| Compound | Symmetry | System | Theory | Remark | Result |
|---|---|---|---|---|---|
| La3TiP5 | P63/mcm | holes | r2SCAN + SOC | The undoped crystal's own electrons and holes change the coefficient by 10 μV/K or more up to 10²¹ per cm³ at 300 K, up to 10²¹ at 600 K and up to 10²¹ at 900 K, and the second set's often at heavier doping and lower temperature too. Those values hang on the overlap, and on giving electrons and holes the same relaxation time. r2SCAN can close a real gap. HSE06 gives these bands no gap | thermopower S with 1e+18 carriers/cm³ at room temperature 12 uV/K; thermopower S with 1e+19 carriers/cm³ at room temperature 12 uV/K; thermopower S with 1e+20 carriers/cm³ at room temperature 11 uV/K; thermopower S with 1e+21 carriers/cm³ at room temperature 6 uV/K |
| rhombohedral BiFe2ScO6 | R3, rhombohedral | 600 K | r2SCAN+U | - | 50% quantile of the κL-weighted phonon frequency distribution for a 100 nm grain size 57 cm^-1; 90% quantile of the κL-weighted phonon frequency distribution for a 100 nm grain size 256 cm^-1 |